First-principles data

At the DFT (LDA) level, Mg3Cu2In (P4/mmm) (-1.5% biaxial strain in the (001) plane) shows an electronic density of states near the Fermi level (within about 0.2 eV) of 0.296 states/eV per atom.
According to DFT (r2SCAN), Co5Cr (No. 65) has an electronic density of states near the Fermi level (within about 0.2 eV) of 0.891 states/eV per atom, a near-EF spin polarization of -1.63 % and a largest local magnetic moment (spin contribution) of 2.070 Bohr magnetons.